At the r²SCAN+rVV10 level, Mn2CaSb2 [I4/mmm, tetragonal] shows a net magnetic moment of 0.00 μB/atom.
At the DFT-PBE level, Pb2Ru4Zr3Np3 [P4/mmm, tetragonal] shows a largest atomic moment of 4.29 μB, a magnetisation of 0.12 T, a size of the spin polarisation at Fermi level of 39 % and a lead of parallel spins over the best other order of -25 meV per magnetic atom.
According to DFT-PBE, GaMnSi [P4/nmm, tetragonal] has a largest atomic moment of 1.60 μB, a magnetisation of 0.44 T, a size of the spin polarisation at Fermi level of 64 % and a lead of parallel spins over the best other order of 10 meV per magnetic atom.
According to DFT-r2SCAN, Ag3K5F12 [P-1, triclinic] has a volume of 16.9 Å³/atom.
According to diffusion Monte Carlo on cohesion (with LDA's fixed nodes), Ca9Si3Sb2 [P-3m1, trigonal] has a cohesive energy by diffusion Monte Carlo of 3.25 eV per atom.
According to r²SCAN+U with independent particles and HSE06's gap, at 589 nm, iron(II) oxide [C2/m, monoclinic] (gap: HSE06, wavelength: 589, thickness: 500) has a refractive index at 589 nm, if that lies below the direct gap of 1.86 and a birefringence at 589 nm, if that lies below the direct gap of 0.132.
According to DFT-r2SCAN, ZrCu4In [F-43m] has a density of 8.75 g/cm³, an energy above competing phases of 27 meV/atom, a cohesive energy of 4.10 eV/atom and a states at Fermi level of 0.53 per eV per atom.
According to r²SCAN+U, CoLiP2O7 [C2, monoclinic] has a net magnetic moment of 0.00 μB/atom.
At the r²SCAN+D4 level, SbTeF [P6_3mc, hexagonal] shows a volume of 26.1 Å³/atom.
At the DFT-r2SCAN level, SrLi2Na2P2 [R-3m, rhombohedral] shows a density of 2.38 g/cm³, an energy above competing phases of 6 meV/atom and a cohesive energy of 2.81 eV/atom.
According to r²SCAN+U, Rb4Mn3F11 [Cmmm] has a largest atomic moment of 4.11 μB, a magnetisation of 0.00 T and a lead of parallel spins over the best other order of -16 meV per magnetic atom.
According to PBE+U+D3, nickel perrhenate [P-3m1, trigonal] has an electronic permittivity of 3.08, a lowest optical vibration at Γ of -14 cm⁻¹ and a highest vibration at Γ, with the longitudinal shift of 1022 cm⁻¹.
At the rev-vdW-DF2 level, SiH2BrF [Cmc2_1, orthorhombic] shows a volume of 18.9 Å³/atom.
According to DFT-PBE, Fe2SrO6 [P-31m, trigonal] has a largest atomic moment of 2.04 μB, a magnetisation of 0.00 T and a lead of parallel spins over the best other order of -157 meV per magnetic atom.
At the DFT-r2SCAN level, AlCo2Th2C [Immm, orthorhombic] shows a net magnetic moment of 0.00 μB/atom.
According to DFT-HSE06, cubic perovskite CsHgF3 [Pm-3m] has a calculated least direct gap of 4.74 eV, a density of 6.61 g/cm³ and an energy above competing phases of -34 meV/atom.
According to DFT-HSE06, GaNbO4 [C2/m] has a calculated band gap of 5.12 eV.
According to DFT-r2SCAN, Na6FeSO10H6 [R3, rhombohedral] has a volume of 14.4 Å³/atom.
According to DFT-PBE, Cu3KS2 [P-3m1, trigonal] has a formation energy of -0.53 eV/atom.
At the r²SCAN+rVV10 level, Cu6BaSi2 [P4/mmm, tetragonal] shows a volume of 16.3 Å³/atom.
According to an independent-particle absorption spectrum (r²SCAN+U, shifted to HSE06's gap), Mo2MnO4 [R-3m, rhombohedral] (gap: HSE06, wavelength: 589, thickness: 500) has a calculated height of the onset of absorption above the band gap of 0.55 eV, a refractive index at 589 nm of 2.34 and a birefringence at 589 nm of 0.060.
At the DFT-PBE level, Ta3MoN4 [P-6m2] shows a shear modulus of 205.2 GPa and a Young's modulus of 512 GPa.
At the an optimally tuned hybrid (PBE-based, with a spin-orbit correction) level, NaZnP [P4/nmm] shows a calculated excess of the least direct gap over the band gap, by the optimally tuned hybrid of 0.00 eV.
According to r²SCAN+U, V3Mn2O8 [C2/m, monoclinic] has a net magnetic moment of 0.00 μB/atom.